Computed values

| crystal | symmetry | system | theory | remark | result |
|---|---|---|---|---|---|
| MgIn<sub>2</sub>P<sub>2</sub> | P6<sub>3</sub>/mmc, hexagonal | - | MACE-MPA-0 (machine-learned potential) | - | formation energy -0.30 eV per atom |
| CoHfF<sub>6</sub> | Fm-3m, cubic | chromium-on-cobalt substitution, 1/4 substitution | r2SCAN | doubtful: the run may have ended in a false, metastable or unconverged electronic or spin state | average distance from the dopant site to its 6 nearest neighbors 1.984 Å |
| ScNi<sub>2</sub>Pt<sub>2</sub>Au | Imm2, orthorhombic | - | r2SCAN | - | electronic density of states near the Fermi level (within about 0.4 eV) 0.768 states/eV per atom |
| Sc<sub>3</sub>Ir<sub>2</sub>CoSn<sub>3</sub> | P-62m, hexagonal | titanium-on-scandium substitution, 1/9 substitution | HSE03 | - | electronic density of states near the Fermi level (within about 0.4 eV) 0.243 states/eV per atom; spin polarization P close to the Fermi level -8.61 %; net spin magnetic moment per cell 1.679 μ_B; maximum spin magnetic moment on a single atom 1.154 μ_B |
| distrontium stannate | P4<sub>2</sub>/ncm, tetragonal | - | MACE-MPA-0 (machine-learned potential) | - | formation energy -2.54 eV per atom |
| Y2ScAg | P4/mmm | (110) surface, 7.4 Å film | r²SCAN+rVV10 | - | workfunction 3.10 eV |
| YZr<sub>4</sub>Ru<sub>5</sub> | P4/mmm, tetragonal | - | r²SCAN+rVV10 | - | electronic density of states near the Fermi level (within about 0.2 eV) 0.262 states/eV per atom |
| RhNiAuIn | F-43m, cubic | cadmium-on-gold substitution, 1/8 substitution | PBEsol | - | substitutional energy -0.27 eV |
| scheelite-type LuVO4 | I41/a | Ag substituting for V, 1 in 4 | r2SCAN | - | lattice parameter c 10.81 Å; average distance from the dopant site to its 4 nearest neighbors 1.966 Å; ΔV<sub>atom</sub>/V<sub>atom</sub> 0.474 % |
| Ta2WCN2 | P1 | - | LDA | - | electronic density of states near the Fermi level (within about 0.4 eV) 0.161 states/eV per atom |
| Y<sub>2</sub>PtGa<sub>2</sub>(010) | C2/m, monoclinic | t<sub>film</sub> = 4.3 Å | r²SCAN+D3(BJ) | - | calculated E<sub>g</sub> 0.00 eV |
| In<sub>4</sub>GaAs<sub>5</sub> | Cm, monoclinic | neutral antisite gallium on the indium sublattice (site 1 of 4), 30-atom cell, chemical potentials of the pure elements | LDA | doubtful: it includes the strain energy of another functional's geometry | formation enthalpy 0.01 eV |
| Y<sub>4</sub>CuIn(110) | P2<sub>1</sub>/m, monoclinic | t<sub>film</sub> = 8.3 Å | N12 | doubtful: the cells may differ in a second way, such as a distortion that only some of them made, so their differences needn't come from the stated change | workfunction 2.98 eV |
| Zr<sub>5</sub>Mo(110) | P4/mmm, tetragonal | t<sub>film</sub> = 7.0 Å | r2SCAN | - | electronic density of states near the Fermi level (within about 0.2 eV) 1.472 states/eV per atom |
| VNbO<sub>4</sub> | Pmma, orthorhombic | - | PET-OMat-S (machine-learned potential) | - | G<sub>VRH</sub> 24.58 GPa; E<sub>Hill</sub> 67.85 GPa; Poisson's ratio (Voigt–Reuss–Hill average) 0.380; polycrystalline longitudinal sound velocity 6.497 km/s; transverse acoustic velocity v<sub>T</sub> in polycrystalline form 2.856 km/s; Θ<sub>D</sub> (elastic) 359.2 K |
| Y<sub>4</sub>AsTe<sub>3</sub> | Cmmm, orthorhombic | - | HSE06 | - | electronic density of states near the Fermi level (within about 0.4 eV) 0.376 states/eV per atom |
| Ca<sub>2</sub>RhPt<sub>3</sub> | R-3m, rhombohedral | neutral missing rhodium atom, 24-atom cell, chemical potentials of the pure elements | r²SCAN+D3(BJ)-ATM | - | formation enthalpy 1.59 eV |
| HgZn<sub>3</sub>Se<sub>4</sub>(11-20) | P3m1, trigonal | t<sub>film</sub> = 8.1 Å | PET-OMAD-S (machine-learned potential) | - | surface energy 0.25 J/m^2 |
| AlSCl | P3m1, trigonal | free-standing 2D crystal, 1L | LDA | doubtful | ionisation energy 7.85 eV |
| stannite Cu2CdSiTe4 | I-42m | As substituting for Cd, 1 in 4 | r²SCAN0 | doubtful | net spin magnetic moment per cell 0.500 μ_B; maximum spin magnetic moment on a single atom 0.145 μ_B |
| YScIn<sub>2</sub>N<sub>4</sub>(110) | P4mm, tetragonal | t<sub>film</sub> = 11.7 Å | MS0 | - | ionisation energy 3.83 eV |
| TiGeO4 | I-4m2 | (100) surface, 7.4 Å film | LDA | doubtful: it includes the strain energy of another functional's geometry | surface energy 1.03 J/m^2 |
| Ga6PSb5 | C2 | - | PBE0-1/3 | - | volume 26.9 Å3/atom |
| MgLa<sub>2</sub>YN | P4/mmm, tetragonal | - | r2SCAN | - | electronic density of states near the Fermi level (within about 0.4 eV) 0.772 states/eV per atom |
| NbW<sub>2</sub>S<sub>3</sub>TeSe<sub>2</sub> | Cm, monoclinic | - | rVV10 | - | formation energy -0.69 eV per atom |
| perovskite zinc metagermanate(100) | Pnma, orthorhombic | t<sub>film</sub> = 7.6 Å | rigid-ion Morse (force field) | - | surface energy 1.70 J/m^2 |
| Fe<sub>2</sub>Pd<sub>5</sub>Pt | I4/mmm, tetragonal | - | LDA | - | formation energy -0.07 eV per atom |
| Ti4TaNb3C8 | C2/m | - | HSE06 | - | electronic density of states near the Fermi level (within about 0.4 eV) 0.253 states/eV per atom |
| MgCd3S2Se2 | R3m | neutral Mg vacancy, 32-atom cell | r2SCAN | - | mean radial displacement of the defect's first coordination shell (positive outward) 0.110 Å; greatest distance moved by any host atom 0.287 Å |
| Ca<sub>2</sub>Ru<sub>2</sub>O<sub>7</sub> | I4<sub>1</sub>/amd, tetragonal | gallium-on-calcium substitution, 1/8 substitution | rev-vdW-DF2 | - | electronic density of states near the Fermi level (within about 0.4 eV) 0.541 states/eV per atom |
| Mg<sub>2</sub>ScZn(110) | P4mm, tetragonal | t<sub>film</sub> = 4.4 Å | LDA | doubtful: it includes the strain energy of another functional's geometry | surface energy 1.02 J/m^2 |
| Fe<sub>11</sub>Si<sub>5</sub> | Pm-3m, cubic | platinum-on-iron substitution (next to 3 Fe and 5 Si), 1/22 substitution | HSE06 | doubtful: the cells may differ in a second way, such as a distortion that only some of them made, so their differences needn't come from the stated change | substitutional energy -1.71 eV |